First-principles data

[r²SCAN+U] VScZnO4 (C2/m): Néel temperature = 37 K, TMF = 71 K, Weiss temperature θW = -53 K, bandwidth of spin-wave excitations = 22 meV, spin-wave velocity along the fastest direction = 9.4 km s⁻¹, slowest spin-wave velocity vsw = 3.6 km s⁻¹
[r²SCAN+U] CrAgF4 (P21/c): bulk modulus divided by modulus of rigidity = 2.25, speed of sound (longitudinal) = 4.39 km s⁻¹, sound velocity vT (shear mode) = 2.32 km s⁻¹, Debye sound velocity vD = 2.59 km s⁻¹, characteristic Debye temperature Θ = 329 K, minimum lattice contribution to the thermal conductivity = 0.91 W/(m·K)
[r2SCAN] Bi2PtPd2 (R-3m): Pd-site Vzz = -5.26 ×10²¹ V/m², Pd-site field-gradient asymmetry parameter = 0.00, magnitude of CQ(Pd) = 83.9 MHz, highest Pd NQR frequency = 25.2 MHz, Bi-site Vzz = 5.06 ×10²¹ V/m², Bi-site field-gradient asymmetry parameter = 0.00
[r2SCAN] K3NaMg2Pb2 (Pm): density of states at the Fermi level = 0.011 per eV per atom